First-principles data

Compound & Symmetry & Theory & Result \\
\hline
eldfellite (NaFe(SO4)2) & - & r²SCAN+U & maximum local magnetic moment 4.03 μ_B; magnetic polarization J 0.00 T; energetic preference for ferromagnetism over the lowest-lying alternative ordering -5 meV per magnetic atom \\
MgMn2O4 (magnesium manganese oxide) & I4_1/amd & PBE, unrelaxed & average altermagnetic spin splitting (PBE) 0.061 eV; PBE maximum altermagnetic splitting ΔE_max 0.19 eV; max. site magmom (PBE) 3.10 μ_B \\
ScAl3O6 & R32 & r2SCAN & total magnetic moment per atom 0.00 μB per atom \\
AgCuB2S4 & I-4 & HSE06 & calculated band gap 2.94 eV \\